Calculated properties

Q: What does LDA give for wurtzite AlN (P63mc) (+1.2% shear strain between [0001] and [11-20])?
A: The average electron effective mass is 0.32 m_e.

Q: What does PBEsol give for ordered Sc0.4In0.2Ga0.4N (Immm)?
A: The average electron effective mass is 0.52 m_e.